{"compound": "LaZnGa", "space_group": "P6₃/mmc", "system": "compare: structure", "method": "DFT (LDA)", "V_0 (LDA) [Å³/atom]": 21.70, "formation energy in the local density approximation [eV atom⁻¹]": -0.519}
{"compound": "Sc₃RhO₆", "space_group": "R3̄", "system": "Mg substituting for Sc", "method": "r²SCAN, against HSE06's band edges", "acceptor transition level relative to the valence band maximum [eV]": 0.80, "deepest defect transition level, from the nearer of the VBM and CBM [eV]": 0.80}
{"compound": "CuGa₅O₈", "space_group": "F4̄3m", "system": "interstitial Fe atom", "method": "DFT (r2SCAN)", "relaxation volume Ω_rel of an interstitial iron atom [Å^3]": 17.5, "Fe-induced change in net cell magnetic moment (one atom added) [Bohr magnetons]": 4}
{"compound": "Zr₇O₈N₄", "space_group": "P1", "system": "interstitial S atom", "method": "DFT (r2SCAN)", "relaxation volume Ω_rel of an interstitial sulfur atom [Å^3]": 14.8, "S-induced change in net cell magnetic moment (one atom added) [Bohr magnetons]": 0.00}
{"compound": "Hf₄ON", "space_group": "P2₁/c", "system": "(100) surface plane", "method": "r²SCAN+rVV10", "WF [eV]": 3.8}
{"compound": "MgZnSnO₄", "space_group": "P4₃22", "method": "DFT (r2SCAN)", "G [GPa]": 75, "Young's modulus E [GPa]": 194}
{"compound": "Zn₅Se₄S", "space_group": "R3m", "method": "DD-RSH-CAM with spin-orbit coupling", "calculated DD-RSH-CAM minimum direct gap minus fundamental gap [eV]": 0.00}
{"compound": "NbMoBe₄", "space_group": "P3̄m1", "method": "DFT (r2SCAN)", "volume per atom [Å³/atom]": 11}
{"compound": "LaAsTe", "space_group": "Pnma", "method": "hybrid DFT (HSE06)", "calculated min. direct gap [eV]": 0.48, "calculated band gap with SOC [eV]": 0.39}
{"compound": "B1 LaBi", "method": "DFT (PBEsol)", "⟨γ⟩_Wulff [J m-2]": 0.541, "Wulff area ratio A_{hkl}/A_total for the dominant form [%]": 100, "particle flatness (Wulff model)": 1, "degree of elongation of the equilibrium particle shape": 1, "Wulff crystal sphericity": 0.81, "energy of formation of a 5 nm nanocrystal [eV atom⁻¹]": -0.886}
{"compound": "In₁₅IrSe₁₆S₈", "space_group": "Cm", "method": "hybrid DFT (HSE06)", "calculated band-gap energy [eV]": 1.6}
{"compound": "nitratine (NaNO₃)", "space_group": "R3̄c", "method": "r²SCAN, with faces that a learned potential relaxed and DFT didn't", "nanoparticle formation energy ΔE_f at a size of 5 nm, using slab models relaxed only with a machine-learned interatomic potential [eV atom⁻¹]": -0.973}